Simulation summary

With HSE06 (relaxed in HSE06), we obtain for interstitial H in amorphous In-Ge oxide (In:Ge = 5:1) (155-atom sample no. 6) (remark: a learned potential made the glass; the activation energy is too high, to judge by measurements on In-Ga-Zn oxides) a percolation threshold energy for long-range hopping above the most stable site, charge state +1 of 1.21 eV.
Calculations on interstitial H in amorphous In2O3 (in cells of 150 atoms) (150-atom cell, configuration 4) with HSE06 (relaxed in HSE06) (remark: a learned potential made the glass; the activation energy is too high, to judge by measurements on In-Ga-Zn oxides) yield a percolation threshold energy for long-range hopping above the most stable site, charge state +1 of 1.34 eV.
With HISS, we obtain for interstitial hydrogen in amorphous indium hafnium oxide (In:Hf = 5:1) (155-atom cell, configuration 1) (remark: a learned potential made the glass; the activation energy is too high, to judge by measurements on In-Ga-Zn oxides) a percolation threshold energy for long-range hopping above the most stable site, charge state +1 of 1.55 eV.
Calculations on H interstitial in amorphous SnO2 (156-atom cell, configuration 6) with HSE (remark: a learned potential made the glass; the activation energy is too high, to judge by measurements on In-Ga-Zn oxides) yield a percolation threshold energy for long-range hopping above the most stable site, charge state +1 of 1.42 eV.
Calculations on H interstitial in amorphous In-Sn-Zn-O (In:Sn:Zn = 3:1:2) (145-atom cell, configuration 3) with HSE06 (relaxed in HSE06) (remark: a learned potential made the glass; the activation energy is too high, to judge by measurements on In-Ga-Zn oxides) yield a percolation threshold energy for long-range hopping above the most stable site, charge state +1 of 1.16 eV.